First-principles data

Q: What does r2SCAN+rVV10 give for a (10-10) slab of gamma-In2Se3 (outermost layer Se, subsurface a half-occupied layer of Se, 2 In, a half-occupied layer of Se and Se)?
A: The E − E_VBM of occupied surface states is 0.25 eV, the energy separation of unfilled surface states below the conduction-band bottom is 0.12 eV and the average surface stress (f_xx + f_yy)/2 (positive in tension) is 0.2 N/m.